Calculated properties

pristine tungsten (110) substrate, surface W atom (bonded to 10 W, and to 2 C of the adsorbate; level with the adsorbate-free surface's top heavy atom) beside intact adsorbed (2,4-dimethylpentadienyl)(ethylcyclopentadienyl)ruthenium, coverage 0.88 per nm² | r2SCAN on r2SCAN+rVV10 geometries (remark: partly dissociated, with a bond stretched by over 18%) | Bader charge of W (ground state) 0.34 e | Bader charge of W (with the core hole, counting its charge) -0.26 e